Calculated properties

compound	symmetry	system	functional	result
Ga2TeSe	-	sheet, strained -0.5% along both in-plane axes	LDA (VWN)	calculated E_gap 1.07 eV
Co3NiSi4	No. 146	-1.2% [0001] uniaxial strain	LDA	density of states N(E) averaged over approximately EF ± 0.2 eV 0.373 states/eV per atom; strain-induced change in total energy 1.610 meV atom⁻¹; uniaxial stress σ (positive in tension) -3.978 GPa